| Formula | Symmetry | Functional | Computed Eg [eV] |
|---|---|---|---|
| elpasolite Rb2NaAlF6 | Fm-3m | LDA | 6.9 |